Computed values

With LDA, we obtain for B2 RuTi (uniaxially strained by -4.5% along [111], zero transverse strain) a density of states within about 0.2 eV of the Fermi level of 0.264 states/eV per atom, a mean Fermi velocity of 7.771 10⁵ m/s, an energy relative to the unstrained cell of 37.97 meV/atom and a uniaxial stress, positive in tension of -20.12 GPa.